| formula | symmetry | theory | result |
|---|---|---|---|
| TiBa4As4 | P42/nmc, tetragonal | r2SCAN+rVV10 | As 4p PDOS per atom integrated over occupied states 4.6; normalized first moment of the occupied As 4p projected density of states about the VBM -1.36 eV |
| ZrCaSb | I4/mmm, tetragonal | r2SCAN+rVV10 | Zr 4d PDOS per atom integrated over occupied states 3.2; occupied Zr 4d band center relative to the Fermi level -1.48 eV; Sb 5s PDOS per atom integrated over occupied states 1.6; occupied Sb 5s band center relative to the Fermi level -9.88 eV; Sb 5p PDOS per atom integrated over occupied states 4.4; occupied Sb 5p band center relative to the Fermi level -3.09 eV |
| KSb2F7 | P21/c, monoclinic | r2SCAN+rVV10 | F 2p PDOS per atom integrated over occupied states 5.6; normalized first moment of the occupied F 2p projected density of states about the VBM -3.34 eV |
| Cu3Pd4Hf2 | C2/m, monoclinic | r²SCAN | Hf 5d PDOS per atom integrated over occupied states 3.0; occupied Hf 5d band center relative to the Fermi level -2.98 eV; Pd 4d PDOS per atom integrated over occupied states 9.3; occupied Pd 4d band center relative to the Fermi level -3.53 eV; Cu 3d PDOS per atom integrated over occupied states 9.7; occupied Cu 3d band center relative to the Fermi level -2.94 eV |
| Au2Cu4Pt | I4/mmm, tetragonal | r²SCAN | Pt 5d PDOS per atom integrated over occupied states 9.2; occupied Pt 5d band center relative to the Fermi level -3.31 eV; Cu 3d PDOS per atom integrated over occupied states 9.8; occupied Cu 3d band center relative to the Fermi level -2.34 eV; Au 5d PDOS per atom integrated over occupied states 9.7; occupied Au 5d band center relative to the Fermi level -4.80 eV |
| Sc6AsP5 | C2/m, monoclinic | r²SCAN | Sc 3d PDOS per atom integrated over occupied states 1.8; As 4s PDOS per atom integrated over occupied states 1.6; occupied As 4s band center relative to the Fermi level -10.62 eV; As 4p PDOS per atom integrated over occupied states 4.0; occupied As 4p band center relative to the Fermi level -2.47 eV; P 3p PDOS per atom integrated over occupied states 4.1 |
| Pd4Sr2GeSi3 | P-4m2, tetragonal | r²SCAN | Pd 4d PDOS per atom integrated over occupied states 9.3; occupied Pd 4d band center relative to the Fermi level -3.80 eV; Ge 4s PDOS per atom integrated over occupied states 1.5; occupied Ge 4s band center relative to the Fermi level -8.65 eV; Ge 4p PDOS per atom integrated over occupied states 3.0; occupied Ge 4p band center relative to the Fermi level -3.14 eV |
| GaRhNiTi | I-4m2, tetragonal | r²SCAN | Ti 3d PDOS per atom integrated over occupied states 2.8; occupied Ti 3d band center relative to the Fermi level -2.65 eV; Ni 3d PDOS per atom integrated over occupied states 8.8; occupied Ni 3d band center relative to the Fermi level -2.38 eV; Rh 4d PDOS per atom integrated over occupied states 8.3; occupied Rh 4d band center relative to the Fermi level -3.36 eV |
| MnRbP2Se7 | P1, triclinic | r2SCAN+rVV10 | Rb 4p PDOS per atom integrated over occupied states 6.0; occupied Rb 4p band center relative to the Fermi level -11.07 eV; Mn 3d PDOS per atom integrated over occupied states 5.3; occupied Mn 3d band center relative to the Fermi level -3.36 eV; P 3p PDOS per atom integrated over occupied states 3.0; Se 4p PDOS per atom integrated over occupied states 4.5 |
| Cd3Ho | Cmcm, orthorhombic | r²SCAN | Ho 5d PDOS per atom integrated over occupied states 2.8; occupied Ho 5d band center relative to the Fermi level -1.69 eV; Cd 4d PDOS per atom integrated over occupied states 10; occupied Cd 4d band center relative to the Fermi level -9.12 eV |
| C4H8Cl4O2Te | Cmcm | r2SCAN+rVV10 | Te 5s PDOS per atom integrated over occupied states 1.9; normalized first moment of the occupied Te 5s projected density of states about the VBM -10.88 eV; Te 5p PDOS per atom integrated over occupied states 2.1; normalized first moment of the occupied Te 5p projected density of states about the VBM -4.70 eV; Cl 3p PDOS per atom integrated over occupied states 5.4; normalized first moment of the occupied Cl 3p projected density of states about the VBM -2.10 eV |
| ZnAm6Si2S14 | P3 | r²SCAN | S 3p PDOS per atom integrated over occupied states 4.6; occupied S 3p band center relative to the Fermi level -2.70 eV |